Crystal, Symmetry, System, lab value, Theory, Remark, Result
Cu4Pd2Co8NiPt, "I4/mmm, No. 139", -, -, hybrid DFT (HSE06), -, computed band gap 0.00 eV
tetragonal Nb4N3, -, "cobalt substitutional on niobium (Co_Nb) (4-fold site), x_Co = 25%", -, LDA (VWN), -, DOS within ~0.4 eV of E_F 0.709 states/eV per atom
CuZn2P2O8, "P-1, No. 2", "neutral oxygen vacancy defect (Vac_O) (site 3 of 4), supercell size: 26 atoms", -, DFT (r2SCAN), doubtful, total spin magnetic moment of the cell 2 μ_B; largest local spin magnetic moment μ_spin 0.696 μ_B
HfVSnS6, "Cm, No. 8", -, -, DFT-LDA, -, total magnetic moment per atom 0.11 μB per atom
MgY2Te4, C2/m, -, -, r2SCAN+D3(BJ)+SOC, -, "computed direct gap E_g,dir 1.155 eV"
Sc4FeAl3(110) slab, "P4/mmm, No. 123", film thickness 9.1 Å, -, SCAN+rVV10, -, total magnetic moment per atom 0.08 μB per atom
Ba2LaTaO6, "R-3, No. 148", "palladium substitutional on tantalum (Pd_Ta), site fraction 1/4", -, DFT (PBEsol), -, total spin magnetic moment of the cell 1 μ_B; largest local spin magnetic moment μ_spin 0.292 μ_B
InGaP2, "Cm, No. 8", -, "Ga0.5In0.5P (alloy, F-43m): band gap 1.9 eV (298 K, direct, random alloy (disordered Ga/In))", MS-PBEl, -, computed width of the largest electronic gap close to E_F 1.394 eV; computed occupied-unoccupied gap 1.394 eV
SrNiCu2, "R-3m, No. 166", -, -, r2SCAN+rVV10, -, DOS within ~0.2 eV of E_F 0.466 states/eV per atom; mean carrier speed at the Fermi energy 5.179 10⁵ m/s
Pb3SSe2, "P2_1/m, No. 11", "neutral selenium vacancy defect (Vac_Se) (site 1 of 2), 24 atoms per supercell, pure elements as reference", -, hybrid DFT (HSE06), doubtful: it includes the strain energy of another functional's geometry, E_f 2.45 eV
Cr2Ir3B5, Imm2, -, -, DFT (r2SCAN), -, a-axis length 2.824 angstrom; b 15.27 angstrom; c 4.566 angstrom
FrRb2Ag3As2, "R-3m, No. 166", "selenium substitutional on arsenic (Se_As), site fraction 1/8", -, r2SCAN+D3(BJ), doubtful, substitution energy E_sub -0.19 eV
Li2BaCaBi2, "C2/m, No. 12", -, -, LC-ωPBE, -, mean atomic volume 28.6 A^3/atom
ZrTiMoCu, "F-43m, No. 216", "magnesium substitutional on titanium (Mg_Ti), site fraction 1/8", -, hybrid DFT (HSE06), -, DOS within ~0.4 eV of E_F 0.559 states/eV per atom
Au5Ga2Pb2, "C2/m, No. 12", -, -, vdW-DF-cx, doubtful: it includes the strain energy of another functional's geometry, formation energy -0.11 eV/atom
W3SeO12, "R-3, No. 148", -, -, DFT (r2SCAN), -, D_calc 7.200 g/cm^3; mean nearest-neighbour (NN) spacing 1.847 angstrom; a-axis length 5.040 angstrom; c 25.87 angstrom; W–neighbour distance averaged over the 6 closest atoms 1.904 angstrom; Se–neighbour distance averaged over the 6 closest atoms 1.783 angstrom
NbRuRhAl, -, "slab model of the (110) surface, ~8 Å thick, outermost Al replaced by Ti", -, DFT (PBEsol), -, DOS within ~0.2 eV of E_F 0.793 states/eV per atom
HfZr2Co, "Cmc2_1, No. 36", -, -, hybrid DFT (HSE06), -, formation energy -0.03 eV/atom
Sr2MgBi2, Cmc21, "(110) surface, 9.4 Å film", -, hybrid DFT (HSE06), -, computed band gap 0.88 eV
chalcopyrite-type CuPN2, -, "germanium substitutional on nitrogen (Ge_N), x_Ge = 12.5%", -, DFT (r2SCAN), -, "c 7.339 angstrom; ⟨d_NN⟩ (dopant site, 2-fold coordination) 2.318 angstrom; relative change in volume per atom 18.44 %"
TiTaW2, Imm2, "(010) surface, 9.0 Å film", -, r2SCAN+rVV10, doubtful: it includes the strain energy of another functional's geometry, surface energy per unit area 3.08 J/m²
Au2SnSb(11-20) slab, "R3m, No. 160", film thickness 8.3 Å, -, HISS+SOC, doubtful: it includes the strain energy of another functional's geometry, surface energy per unit area 0.35 J/m²
Lu6WO12, R-3, "S substituting for O (next to 4 Lu), 8.33% S", -, hybrid DFT (HSE06), -, computed width of the largest electronic gap close to E_F 3.757 eV; computed occupied-unoccupied gap 3.757 eV
InCrS3, -, "antimony substitutional on sulfur (Sb_S) (next to 1 Cr and 2 In) in a sheet, site fraction 1/12", -, DFT (r2SCAN), "doubtful: the cells may differ in a second way, such as a distortion that only some of them made, so their differences needn't come from the stated change", a-axis length 3.670 angstrom; b 6.314 angstrom; height difference Δz between the highest and lowest atoms 6.646 angstrom; per-atom area change ΔA/A_0 0.337 %
SrMg4Pd2, "P4_2/mnm, No. 136", "neutral magnesium-on-palladium antisite defect (Mg_Pd), 28 atoms per supercell, pure elements as reference", -, hybrid DFT (HSE06), doubtful: it includes the strain energy of another functional's geometry, E_f 2.21 eV
CaZrIr4Si4, P4/mmm, "Pt substituting for Ir, 1 in 12", -, DFT (PBEsol), -, DOS within ~0.4 eV of E_F 0.311 states/eV per atom
SrPt5, P6/mmm, "neutral Pt vacancy (6-fold site), 36-atom cell, Sr-rich", -, PET-OMAD-S (machine-learned potential), -, E_f 0.63 eV
Ni2HfGe2(100) slab, "I4/mmm, No. 139", film thickness 5.7 Å, -, r2SCAN+rVV10, -, workfunction 4.66 eV
LaPtBN(100) slab, "P4/nmm, No. 129", film thickness 7.6 Å, -, hybrid DFT (HSE06), doubtful: it includes the strain energy of another functional's geometry, surface energy per unit area 1.67 J/m²
Pt2Al3, P-3m1, "Na substituting for Al (6-fold site), 1 in 18", -, rev-vdW-DF2, -, DOS within ~0.4 eV of E_F 0.217 states/eV per atom
HgIrCl6, "C2, No. 5", -, -, r2SCAN+D3(BJ), -, mean atomic volume 25.1 A^3/atom
At2Br, C2, "sheet, 4 layers", -, HSE06+D3(BJ), -, E_vac − E_CBM 4.95 eV